Calculated properties

* Si(100)-2×1 fully covered by H-Si-Si-H dimers, recoil ejection of SiH from the surface, SiH fragment given one common velocity, bound to the surface by 3 Si-Si bonds with its Si 1.39 Å lower than the top atom of the slab, 50° off the outward normal along a random unobstructed azimuth, 1.18 nm² lateral cell, 0 K: HSE06 on r2SCAN geometries (remark: the same calculation in r2SCAN missed its lab check on differences between elements' cohesive energies) frozen-atom removal energy (to take neutral SiH far away with every atom frozen) 7.18 eV
* fluorinated cubic bixbyite In2O3(111) with 3.4 bridging F/nm², recoil ejection of O from the surface, O sitting 0.63 Å below the top atom, 3-fold coordinated to substrate In, kicked straight out along the normal, lateral cell area 1.78 nm², 0 K: r2SCAN (remark: not checked against measurements) frozen-atom removal energy (to take neutral O far away with every atom frozen) 6.26 eV
* initially bare Mo(110), then modified (added Cl: 7.2 per nm²), recoil ejection of Cl from the surface, kick along the outward normal to the Cl atom, which has 3 Cl-Mo bonds to the surface and is outermost, 0.84 nm² cell at 0 K: RPBE on r2SCAN geometries (remark: the same calculation in r2SCAN missed its lab check on differences between elements' cohesive energies) frozen-atom removal energy (to take neutral Cl far away with every atom frozen) 3.62 eV
* rearranged form of amorphous HfO2 with F, then modified (O replaced by 2 F: 3.3 per nm²), recoil ejection of HfF from the surface, center-of-mass impulse on HfF along the outward normal, with its Hf atom 1.82 Å below the highest atom and 6 Hf-F bonds to the substrate, cell area 1.19 nm², T = 0 K: RPBE on r2SCAN geometries (remark: not checked against measurements; a learned potential made the glass) frozen-atom removal energy (to take neutral HfF far away with every atom frozen) 19.49 eV
* initially bare monoclinic ZrO2(-111), then modified (O replaced by 2 Br: 6.8 per nm²), recoil ejection of ZrBr3 from the surface, kick along the outward normal to the group ZrBr3 as a whole, which has 3 Zr-Br bonds to the surface and whose Zr lies 2.12 Å below the highest atom, 1.33 nm² cell at 0 K: RPBE on r2SCAN geometries (remark: not checked against measurements) frozen-atom removal energy (to take neutral ZrBr3 far away with every atom frozen) 3.27 eV
* Si0.5Ge0.5(100)-(2×1), with one H on each dimer atom, then modified (added O: 6.5 per nm²), recoil ejection of SiH from the surface, kick along the outward normal to the group SiH as a whole, which has 3 Si-O bonds to the surface and whose Si lies 1.21 Å below the highest atom, 1.22 nm² cell at 0 K: RPBE on r2SCAN geometries (remark: not checked against measurements) frozen-atom removal energy (to take neutral SiH far away with every atom frozen) 12.73 eV
* fluorinated α-Al2O3(0001), with 15.3 bridging F per nm², then modified (O replaced by 2 F: 1.5 per nm²), recoil ejection of AlF2 from the surface, center-of-mass impulse on AlF2 along the outward normal, with its Al atom 1.10 Å below the highest atom and 3 Al-F bonds to the substrate, cell area 1.37 nm², T = 0 K: PBEsol on r2SCAN geometries (remark: not checked against measurements) frozen-atom removal energy (to take neutral AlF2 far away with every atom frozen) 8.01 eV
* (100) surface of TiN, bare before 5.6 N per nm² were replaced by O, recoil ejection of Ti from the surface, outward normal recoil of Ti (3 Ti-N, 2 Ti-O surface bonds, depth 0.27 Å below the top atom), cell area 0.71 nm², 0 K: PBEsol on r2SCAN geometries (remark: not checked against measurements; the free atom's calculated spin isn't the real one's) frozen-atom removal energy (to take neutral Ti far away with every atom frozen) 9.33 eV